When InZnScMg (F4̄3m, no. 216) is calculated with PET-OMat-S (machine-learned potential), the isotropic aggregate V_P is 4.074 km s⁻¹, the v_t (polycrystal) is 2.032 km s⁻¹ and the θ_D^el is 248.0 K.
We ran r²SCAN on Zr₃S (P1, no. 1) and found that its unit-cell parameter a is 5.266 angstrom, its lattice constant b is 8.132 angstrom and its lattice constant c is 8.132 angstrom.
We ran B3PW91 on CdHgTeS (Cc) (remark: doubtful: it includes the strain energy of another functional's geometry) and found that its enthalpy of mixing ΔH_mix from the I4̄2d end members CdHgS₂ and CdHgTe₂ is 20.08 meV atom⁻¹.
When Mg2Cd2S3Te (R3m) is calculated with r²SCAN, the calculated maximum bandgap in the neighbourhood of the Fermi energy is 0.982 eV and the calculated energy separation between the highest filled and lowest empty states is 0.982 eV.